DFT results

Q: What does SevenNet-l3i5 (machine-learned potential) give for neutral V(Cu) (3-fold site) in Ca2Cu4LaSi4 (space group Immm, #71) (33-site supercell, all Δμ = 0 relative to the elemental phases)?
A: The formation energy is 1.07 eV.